DFT results

Compound; Theory; Shortest adsorbate-to-substrate C–Mo bond distance [Å]; Shortest adsorbate-to-substrate O–Mo bond distance [Å]; Longest carbon-hydrogen bond length in the adsorbate [Å]; C–C bond distance in the adsorbate [Å]; C-O bond length of the adsorbed species [Å]
CH2CH(CH2)O adsorbed on Mo(110); rev-vdW-DF2; 2.27; 2.12; 1.13; 1.54; 1.50